First-principles data

| compound | system | theory | remark | result |
|---|---|---|---|---|
| bare GaN(10-10) | reaction TiCl4 → TiCl3* + Cl* (dissociative adsorption), 0.99 nm² cell | r²SCAN+rVV10 | this method missed its lab check on barriers; a higher saddle may lie on the way; other bonds change too; the saddle covers only a later part of the step | activation energy measured from the first image of the path 0.05 eV; saddle-point energy relative to the reactant asymptote -3.24 eV |
| bare (110) facet of RuAl | etch step CH3F(g) → CH (on 2 Al and 2 Ru) + F (on 1 Al) + 2 H (each on 1 Al and 2 Ru) (CH3F breaking its C-F bond), 1.00 nm² cell | RPBE//r²SCAN+rVV10 | not checked against measurements; its electronic state is in doubt; other bonds change too; r2SCAN+rVV10's magnetism here may be an artefact; the saddle may be that of another motion | activation barrier relative to the adsorbed state 0.64 eV; saddle-point energy relative to the separated reactants 0.77 eV; reverse activation energy 2.42 eV; effective activation energy E<sub>a</sub>,eff (largest uphill climb from any state to a later one) 0.77 eV |
| clean InN(0001)-2×2 with In adatoms | reaction C3H8(g) → CH(CH3)2* + H* (dissociative adsorption; CH(CH3)2 goes to the In adatom and H to the In rest atom) at an adatom and the nearest rest atom (bare In and bare In), 1.30 nm² cell | r²SCAN+rVV10 | this method missed its lab check on barriers; its electronic state is in doubt; the path was followed in a higher electronic state; the surface has already gained unpaired spins | activation barrier relative to the adsorbed state 1.79 eV; maximum uphill energy along the reaction pathway, from any state to any later one 1.79 eV |
| F-covered bixbyite In<sub>2</sub>O<sub>3</sub>(111) with 3.4 F atoms per nm² | ligand transfer F* + AlCl(CH3)2 → Cl* + AlF(CH3)2, which hands Cl to a top In atom (originally bonded to 3 O and 3 F), 1.78 nm² cell | HSE06-D3(BJ)//r²SCAN+rVV10 | r2SCAN+rVV10 missed its lab check on barriers; a higher saddle may lie on the way; a lower path may exist; the reagent may bind far more strongly at the surface's O; the saddle may be that of another motion | activation barrier relative to the adsorbed state 1.37 eV |
| trimethylsilylated α-cristobalite SiO<sub>2</sub>(101) with 2.4 OSiMe3 and 2.4 OH per nm² | etch step (*O)Si(CH3)3 + HF(g) + NH3(g) → *OH + NH3(g) + SiF(CH3)3(g) (HF breaking the last Si-O back bond, with NH3 as the proton's relay), 1.63 nm² cell | ωB97M-V//r²SCAN+rVV10 | r2SCAN+rVV10 missed its lab check on barriers | activation barrier relative to the adsorbed state 1.04 eV; saddle-point energy relative to the separated reactants -0.31 eV; reverse barrier height referenced to the adsorbed products 1.01 eV; E<sub>a</sub>,overall (largest rise from any state to a later one, incl. desorption) 1.06 eV |
| NH<sub>2</sub>/NH-terminated β-Si<sub>3</sub>N<sub>4</sub>(0001) (6.0 and 6.0 nm⁻², respectively) | reaction N-SiH2Me* + NH3 → N-SiHMe(NH2)* + H2 (co-reactant's ligand exchange; following N-H* + SiH3Me → N-SiH2Me* + H2; the grafted Si is bonded to one NH of the surface), 1.50 nm² cell | rev-vdW-DF2//r²SCAN+rVV10 | r2SCAN+rVV10 missed its lab check on barriers | energy barrier relative to the adsorbed reactants 1.50 eV; saddle-point energy relative to the reactant asymptote 1.24 eV; reverse activation barrier E<sub>a</sub>,r with respect to the adsorbed products 1.74 eV; overall ΔE‡ including the desorption step (greatest rise from any state to any that follows it) 1.50 eV |
| (01-12) surface of InF<sub>3</sub> | ligand transfer F* + GeCl4 → Cl* + GeFCl3, which hands Cl to a top In atom (originally bonded to 6 F), 1.17 nm² cell | RPBE//r²SCAN+rVV10 | r2SCAN+rVV10 missed its lab check on barriers | activation barrier relative to the adsorbed state -0.12 eV; saddle-point energy relative to the separated reactants 0.74 eV; reverse barrier height referenced to the adsorbed products 0.33 eV |
| clean Ge(111)-2×2 with adatoms | reaction GeH3CH3(g) → GeH2CH3* + H* (dissociative adsorption; GeH2CH3 goes to the Ge rest atom and H to the Ge adatom) at an adatom and the nearest rest atom (bare Ge and bare Ge), 1.66 nm² cell | RPBE//r²SCAN+rVV10 | r2SCAN+rVV10 missed its lab check on barriers; a lower path may exist | activation barrier relative to the adsorbed state 1.01 eV; ΔE<sub>TS</sub> with reactants at infinite separation as reference 1.19 eV; reverse activation energy 1.49 eV; maximum uphill energy along the reaction pathway, from any state to any later one 1.19 eV |
| α-AlF<sub>3</sub>(01-12) at the pentacoordinated surface site | ligand transfer F* + In(CH3)3 → CH3* + InF(CH3)2, which hands CH3 to a top Al atom (originally bonded to 5 F), 1.92 nm² cell | r²SCAN+rVV10 | this method missed its lab check on barriers; a lower path may exist | activation barrier relative to the adsorbed state 0.47 eV; saddle-point energy relative to the separated reactants -1.43 eV; reverse barrier height referenced to the adsorbed products 0.00 eV; E<sub>a</sub>,overall (largest rise from any state to a later one, incl. desorption) 3.41 eV |
| TeO<sub>2</sub> in non-crystalline form | reaction Te-O + NH3 → Te-NH2 + H-O of one molecule with one Te-O bond, mean over 3 typical bonds | r²SCAN+rVV10 | barely checked against measurements; a learned potential made the glass; probably about 0.2 eV too low, to judge by coupled cluster on molecules; many such bonds gave no path; at some sites the attacked bond doesn't fully break; at some sites a higher saddle may lie on the way; at some sites it includes the molecule's move from another atom, where it may react more easily | ΔE‡ relative to the molecule's lowest minimum beside the bond 1.78 eV |
| hydroxylated α-Al<sub>2</sub>O<sub>3</sub>(0001) with 15.3 bridging OH per nm² | reaction O-H* + O-AlH2(NEtMe2)* → (O)2AlH(NEtMe2)* + H2 (later ligand exchange; following O-H* + AlH3(NEtMe2) → O-AlH2(NEtMe2)* + H2; the grafted Al is bonded to one O and one OH of the surface), 1.37 nm² cell | HSE06-D3(BJ)//r²SCAN+rVV10 | r2SCAN+rVV10 missed its lab check on barriers | barrier height ΔE‡ 0.63 eV |
| clean Ge(001)-2×1 | reaction Sn (second layer) + Ge (top layer) → Sn (top layer) + Ge (second layer) (direct exchange between the top two layers; the two bonded atoms swap places directly, with no adatom or vacancy to help), 2.56 nm² cell | RPBE//r²SCAN+rVV10 | not checked against measurements; a bare dimer is flat rather than buckled in some state; a structure isn't fully relaxed; its electronic state is in doubt | ΔE‡ (largest minimum-to-saddle-point energy rise) 1.02 eV; E<sub>rev</sub>‡, largest minimum-to-saddle rise 1.25 eV |